{"compound": "ordered Mg₀.₅Zn₀.₅O", "space_group": "R3̄m", "method": "PET-OMat-S (machine-learned potential)", "volume per atom [Å³/atom]": 9.9}
{"compound": "ordered Sc₀.₈Al₀.₂N", "space_group": "C2/m", "method": "SevenNet-0+D3(BJ) (machine-learned potential)", "volume per atom [Å³/atom]": 10.6}
{"compound": "HfO₈Si₂Sn", "space_group": "Imm2", "method": "MACE-MPA-0+D3(BJ) (machine-learned potential)", "volume per atom [Å³/atom]": 10.1}
{"compound": "Cd₂Hg₃Te₆Zn", "space_group": "P1", "method": "GGA-PBEsol", "volume per atom [Å³/atom]": 33.1}
{"compound": "InGa2P3", "space_group": "P63mc", "method": "r²SCAN", "volume per atom [Å³/atom]": 22.0}
{"compound": "Co₂GeNiSi₂Ti₃", "space_group": "Pm", "method": "SevenNet-0 (machine-learned potential)", "volume per atom [Å³/atom]": 13.3}
{"compound": "Sn5Si3", "space_group": "P-43m", "method": "GGA-PBEsol", "volume per atom [Å³/atom]": 29.0}
{"compound": "CuS₂Zn", "space_group": "P3m1", "method": "PET-MAD-S 1.6 (machine-learned potential)", "volume per atom [Å³/atom]": 18.4}